DFT results

[r2SCAN] PbRu2TiO6 in R3, no. 146, Ga substituting for Pb, 1/4 substitution: lattice constant a = 5.245 Å, lattice constant c = 14.61 Å, mean distance from the doped site to its 3 nearest neighbours = 1.922 Å, change in volume per atom = -1.250 %